[SevenNet-l3i5 (machine-learned potential)] GaCaBa2O (space group No. 123) (remark: doubtful: the cell and its end members may not have kept one structure): Ca3GaO–Ba3GaO mixing energy (Pm-3m endmembers as reference) = 44.41 meV per atom